Computed values

rhombohedral K2Ba3SrCa2 (space group R3m, no. 160) by PET-OMAD-S (machine-learned potential) -> second-order elastic constant C44 2.15 GPa, maximum zone-centre phonon frequency ω_max of the modelled cell 110.0 cm⁻¹, ΔH_mix relative to K2Ba3Sr3 (R3m) and K2Ba3Ca3 (R3m) -7.623 meV/atom
rhombohedral ZnSiSb2 (space group R3m, no. 160) by PET-OMAD-S (machine-learned potential) -> second-order elastic constant C44 20.69 GPa